Hg on Zr's site in monoclinic ZrO2 (P21/c) (charge -1, spin 1/2, about C1 symmetry, nucleus: Zr with 7 O at 2.06 to 2.29 Å, 2.11 Å from the atom with the most spin) was studied in DD-PBE0 on HSE06 geometries (remark: this charge is never the stable one; the isotropic part lacks core polarization), where its anisotropic component (A∥ − A_iso)/2 of the ⁹¹Zr hyperfine tensor equals -1.40 MHz.